With SevenNet-0 (machine-learned potential), we obtain for ScInSi2O7 in #5 a Voigt–Reuss–Hill shear modulus of 60.99 GPa and a Hill-averaged Young's modulus of 161.2 GPa.
With PET-OMAD-S (machine-learned potential), we obtain for ordered InAl0.5Ga0.5S3 in #146 a Voigt–Reuss–Hill shear modulus of 30.99 GPa, a Hill-averaged Young's modulus of 83.04 GPa, a highest phonon frequency at q = 0 for the cell used in the calculation of 359.9 cm^-1, a ΔH_mix relative to InGaS3 (R32) and InAlS3 (R32) of -0.343 meV per atom, a νH of 0.340 and a vL (polycrystal) of 5.405 km/s.
With PET-OMat-S (machine-learned potential), we obtain for HfZr5N6 in #12 a Voigt–Reuss–Hill shear modulus of 129.6 GPa, a Hill-averaged Young's modulus of 329.1 GPa, a νH of 0.270, a vL (polycrystal) of 7.059 km/s, a vt (polycrystal) of 3.964 km/s and a ΘD (elastic) of 572.7 K.
Calculations on Cs3Rb2Ca2As3 in #44 with PET-MAD-S 1.6+D3(BJ) (machine-learned potential) yield a Voigt–Reuss–Hill shear modulus of 12.98 GPa, a Hill-averaged Young's modulus of 32.40 GPa, a highest phonon frequency at q = 0 for the cell used in the calculation of 195.5 cm^-1, a ΔH_mix relative to Rb5Ca2As3 (I4/mmm) and Cs5Ca2As3 (I4/mmm) of 9.684 meV per atom, a νH of 0.249 and a vL (polycrystal) of 3.154 km/s.
With PET-MAD-S 1.6+D3(BJ) (machine-learned potential), we obtain for Sb4SSeTe4 in Cm a Voigt–Reuss–Hill shear modulus of 18.80 GPa, a Hill-averaged Young's modulus of 47.45 GPa and a νH of 0.262.
Calculations on CoCu3 in Pm-3m with SevenNet-0 (machine-learned potential) yield a Voigt–Reuss–Hill shear modulus of 44.89 GPa, a Hill-averaged Young's modulus of 122.9 GPa, a C11 of 197.0 GPa, a C12 of 136.7 GPa, a C44 of 58.65 GPa and a νH of 0.369.
With PBE, we obtain for Ca3SiO in #221 (remark: doubtful) a Voigt–Reuss–Hill shear modulus of 49.17 GPa, a Hill-averaged Young's modulus of 115.9 GPa, a C11 of 122.3 GPa, a C12 of 28.82 GPa, a C44 of 50.85 GPa and a νH of 0.178.
With SevenNet-l3i5 (machine-learned potential), we obtain for Ti3CrFe4S8 in #164 (remark: doubtful: it relaxed to a cell whose proportions differ from the given one's by over 8%) a Voigt–Reuss–Hill shear modulus of 52.88 GPa, a Hill-averaged Young's modulus of 140.3 GPa, a C11 of 169.1 GPa, a C12 of 95.36 GPa, a C13 of 125.5 GPa and a C33 of 217.8 GPa.